Calculated properties

F/NH-terminated β-Si3N4(0001) (6.0 F/nm², 6.0 NH/nm²), etch step (*N)2(*NH)SiF + HF(g) + NH3(g) → (*N)(*NH)SiF2 + *NH + NH3(g) (HF breaking the Si-N back bond (to *N), with NH3 as the proton's relay), 1.50 nm² supercell by transition-state theory on RPBE//r2SCAN+rVV10 (remark: r2SCAN+rVV10 missed its lab check on barriers) -> log10 of the rate constant of crossing the barrier in s⁻¹ (from the adsorbed state, 25 °C) -11.6, log10 of the rate constant of crossing the barrier in s⁻¹ (from the adsorbed state, 250 °C) -1.5, log10 of the rate constant of crossing the barrier in s⁻¹ (from the adsorbed state, 600 °C) 3.8
Ga2O3 in the amorphous state, O atom (bonded to 3 Ga; 3.09 Å from the defect) at an O vacancy (charge +2; the missing O was bonded to 4 Ga; nearest metals Ga at 2.1 Å, Ga at 2.1 Å, Ga at 2.3 Å, Ga at 2.4 Å and Ga at 3.1 Å) by r²SCAN (remark: such values missed their lab check; a learned potential made the glass) -> quadrupole coupling C_Q of ¹⁷O 6.90 MHz, field-gradient asymmetry η 0.48
methyl-terminated OSG (SiCOH) with Me/Si = 1.0 (Si22C22O33H66 cell), one Kr atom, at the bottleneck in one periodic cell, closest contact 2.78 Å between Kr of the gas and H of the glass, opening centred 1.68 Å from the nearest atom of the undisturbed structure by PBE0-D3(BJ) on r2SCAN+rVV10 geometries (remark: not checked against measurements; the glass is a bond-switching model; what the saddle joins is unconfirmed; the top is approximate, as no saddle converged) -> barrier to permeation (highest point of the easiest path through the glass, relative to the free gas) 0.35 eV, barrier to diffusion (highest point of the easiest path through the glass, relative to the lowest site) 0.61 eV
Pd at the coincidence interface of Rh(111) with β-Si3N4(0001), one solute atom per 1.56 nm², matched at 25:3 surface cells, rotated by 30°, Si3N4 strained by 2% and 2% by r²SCAN (remark: this method missed its lab check; an idealized interface, with no sites tried inside the Si3N4; the host has moments that may be an artifact; the fracture surfaces are metastable; includes a transfer of charge that parted faces wouldn't have) -> Rice-Wang change in the work of separation per solute atom (negative if embrittling) (solute on the Si3N4 fracture surface) 0.44 eV, change in the work of separation per area (solute on the Si3N4 fracture surface) 0.05 J/m²
MoSe2 (2H polytype, P63/mmc) containing 6.7×10²⁰ Tc atoms per cm³ on 4.17% of its Mo lattice sites, bulk layered crystal, periodic neutral dopants, undoped r2SCAN+rVV10 lattice, site symmetry mm2, no SOC by LAK on r2SCAN+rVV10 geometries (remark: not checked against measurements; another form is close in energy, and other methods may prefer it) -> shift on doping of the lowest level into which the conduction band edge splits (minority spin) -0.036 eV, spectral weight of the lowest level into which the conduction band edge splits (minority spin) 85 %, shift on doping of the second-lowest level into which the conduction band edge splits (minority spin) 0.152 eV, spectral weight of the second-lowest level into which the conduction band edge splits (minority spin) 9 %
tungsten (110) surface, bare before adsorption, with 3.5 × 10¹⁴ S atoms/cm² adsorbed, reaction 1/2 S2(g) → S(surface), surface unit cell of 0.85 nm² by r2SCAN+rVV10 (remark: this method missed its lab check) -> mean reaction energy (from zero up to this coverage) -4.20 eV, mean reaction energy (from 1.2 per nm² up to this coverage) -4.26 eV
the reaction Ru(CO)5* → Ru(CO)4* + CO* on Al-terminated RuAl(100) precovered with 22.3 Ru per nm², 1.61 nm² cell by optB88-vdW//rev-vdW-DF2 (remark: the same calculation in rev-vdW-DF2 missed its lab check on clean surfaces' barriers; the program warned about an electronic state; an adsorbed state may be short-lived; it may split as it lands; the search may have missed a lower arrangement of the layer; no saddle was found on the path) -> energy of the proposed path's top above the adsorbed reactant 0.12 eV
a-InZnO (In:Zn = 1:3), O atom (bonded to 2 In and 2 Zn; 3.39 Å from the defect) at an O vacancy (charge 0; the missing O was bonded to 2 In and 2 Zn; nearest metals In at 1.5 Å, In at 2.0 Å, Zn at 2.5 Å, Zn at 2.9 Å and Zn at 3.0 Å) by LAK on r2SCAN geometries (remark: such values missed their lab check; a learned potential made the glass; includes a lasting rearrangement of the glass) -> quadrupole coupling C_Q of ¹⁷O 4.15 MHz
clean Re(0001) single-crystal surface, ordered monolayer of the amine C10H6F17N (R-NH2 → RNH2*, R = 1H,1H,2H,2H-perfluorodecyl), 1-molecule cell, 3.05 molecules/nm² by rev-vdW-DF2 (remark: this kind of calculation missed its lab check) -> monolayer thickness (from the uncoated surface's top atom to the molecules', not counting H) 12.3 Å
the gas-phase dissociative ionization e⁻ + SnH3(hmds) → SnH3⁺ + hmds + 2 e⁻, hmds: bis(trimethylsilyl)amido by PBE0-D3(BJ)//ωB97X-D3(BJ) (remark: not checked against measurements) -> thermochemical threshold energy at 0 K 10.91 eV
Si3H8* → SiH3SiH2SiH2* + H* step on Si-terminated CoSi2(111) at a CH2CHCH2 precoverage of 6.3 nm⁻², 1.12 nm² surface supercell by r2SCAN+rVV10//rev-vdW-DF2 (remark: the same calculation in rev-vdW-DF2 missed its lab check on clean surfaces' barriers; the barrier may be too high, as the path starts above the reactants' lowest state; the surface itself rearranges; the layer rearranges into a higher form than its reference, and a lower one may exist; the search may have missed a lower arrangement of the layer; a lower path may have been missed; only an estimate, as no saddle converged) -> energy of the transition state relative to the gas-phase reactant 1.14 eV
Zn_Si near the a-SiO2/a-InGaZnO4 interface, at a depth of 1.1 Å in amorphous SiO2 from interface 1, 4-fold coordinated by O by HSE06 (remark: one site in one model; includes a wider rearrangement of the stack; involves a charge at which the stack's own anions bond to each other; not converged with the cell's size; this method missed its lab check; includes rebonding) -> mass-weighted displacement ΔQ between the charge states (0/-2) 24.5 amu^½ Å
ruthenium (space group P63/mmc, no. 194), free-standing (10-10) nanofilm (thickness 1.17 nm), 10-atomic-layer film at 300 K, current flow parallel to [0001], two Ru-terminated surfaces with a first interlayer distance of 0.78 Å as cleaved, 8.7 F adatoms per nm² in an ordered array on the upper one by RPBE on rescaled r2SCAN geometries (remark: not checked against measurements; functionals differ widely on its moments) -> ballistic conductance per width (Fermi level shifted by -0.2 eV) 13.7 G₀/nm, ballistic conductance per width (Fermi level shifted by -0.1 eV) 13.7 G₀/nm, ballistic conductance per width (Fermi level shifted by +0.1 eV) 13.6 G₀/nm, ballistic conductance per width (Fermi level shifted by +0.2 eV) 16.2 G₀/nm
single I atom bound to the Si-terminated tetragonal MoSi2(112) slab already carrying 6.5 Br adatoms per nm², 1.24 nm² surface supercell by optB88-vdW//rev-vdW-DF2 (remark: the same calculation in rev-vdW-DF2 missed its lab check on clean surfaces; the surface itself rearranges; the layer has a lower arrangement that the search missed) -> adsorption energy (negative if bound) -2.31 eV, change in adsorption energy from the clean surface (positive if weaker) 0.42 eV
monolayer AgInP2Se6 with a CuInP2S6-type structure, paraelectric reference structure, own optimized lattice constants by LDA (remark: not checked against measurements) -> energy relative to the polar form 1.8 meV per 10-atom cell
W2C (space group P-31m), Fe on W's site, rich limits set by the pure elements or spontaneous vacancies, ignoring other compounds by r²SCAN (remark: not checked against measurements) -> solution energy (W-rich, Fe from bulk Fe) 0.48 eV, solution energy (C-rich, Fe from bulk Fe) 0.44 eV
one-layer MoS2 with 2.9 S atoms per nm² replaced by Cl, recoil ejection of MoCl from the surface, MoCl with its bridging ligands kicked collectively along the outward normal, 4 Mo–S + 1 Mo–Cl + 2 Cl–Mo bonds to the surface, Mo depth 1.90 Å below the top atom, cell area 1.40 nm², 0 K by r2SCAN molecular dynamics (remark: not checked against measurements) -> outward kinetic energy left to the MoClS once it has escaped (estimated after a recoil of 14.76 eV) 0.69 eV, outward kinetic energy left to the MoCl once it has escaped (estimated after a recoil of 16.04 eV) 2.44 eV
α-cristobalite SiO2(101) with a single-silanol density of 4.9 nm⁻², band of the Si-O stretch of OH bonded to Si (mixed with the motion of the slab's own bonds; bend of OH bonded to Si; the higher in wavenumber of 2 such; 6 modes per cell) at the reacting site after the step O-SiMe3* + BCl3 → O-BCl2* + SiMe3Cl (earlier: SiMe3(NMe2) binds at O-H and loses NMe2 as HNMe2), 1.6 nm² supercell by rev-vdW-DF2 (remark: not checked against measurements; the product may have lower forms) -> infrared intensity (per cell, field normal to the surface) 150 km/mol
tantalum nitride (space group P-62m, no. 189), Ni diffusion via vacancies, on the Ta sublattice, in a pair with one Ta vacancy by optB86b-vdW on r2SCAN geometries (remark: not checked against measurements; may not be converged with the cell's size) -> solute-vacancy binding energy (positive if they attract) -0.04 eV
interstitial O near the interface of SiO2 on the polar faces of Al0.25Ga0.75N, 5.7 Å into the amorphous SiO2 from interface 2, the N face, (000-1), of Al0.25Ga0.75N against SiO2, bonded to 1 O + 1 Si at charge +1, bonded to 1 Ga + 1 Si at charge -2 by r²SCAN (remark: one site in one model; one charge is only metastable; the same calculation in HSE06 missed its lab check) -> transition level above valence band of Al0.25Ga0.75N (+1/0) -0.11 eV
ordered Hf0.5Zr0.5O2 (space group Cmmm, no. 65), Be-for-Zr substitution, atoms exchanged with reservoirs of the pure elements by r2SCAN with HSE06 band edges (remark: not checked against measurements) -> formation energy with Fermi level in mid gap 5.75 eV, most stable charge with Fermi level in mid gap -2 e
fluorinated (110) surface of rutile SnO2 bearing 9.3 F atoms per nm², ligand transfer F* + AlCl2(CH3) → Cl* + AlFCl(CH3), which hands Cl to a top Sn atom (originally bonded to 5 O and 1 F), surface unit cell of 1.29 nm² by r2SCAN+rVV10 (remark: sensitive to the slab's thickness; the product has a lower form) -> zero-point correction to the reaction energy (from the separated reactants to the separated products) 0.01 eV
extra Mo atom in ordinary-density amorphous SiO2 built by bond switching, q = +1, midgap Fermi level, mean over the most stable site in each supercell by r2SCAN+rVV10 on r2SCAN geometries (remark: not checked against measurements; the glass is a bond-switching model) -> solution energy (against bulk Mo) 4.13 eV, solution energy (against a free Mo atom) -1.85 eV
bare GaN(10-10), Al atom (bonded to O and 2 C, and to N of the surface) of intact adsorbed AlMe2(OiPr), coverage 1.01 per nm² by r2SCAN+rVV10 (remark: at best metastable, as a reacted form is lower) -> bond length Al-O 1.86 Å, bond length Al-C 1.97 Å, bond length Al-N (to the surface) 1.93 Å, height above the adsorbate-free surface's top heavy atom 1.9 Å